Q: What does ωB97M-V/SMD//B3LYP-D4 give for the Zn-S bond oxidation intermediate of Zn(OH)(H2O)2-SH (cluster model of ZnS) with H2O2 in aqueous solution (3 further explicit waters, etchant at 1 mol/L, multistep oxidation; at this point: with the bond whole and a new group other than water on the metal)?
A: The Wiberg index of the scissile Zn–S bond to the leaving group is 0.38, the q_IAO(central Zn) is 1.47 e and the intrinsic atomic orbital (IAO) charge of the departing sulfur is -0.84 e.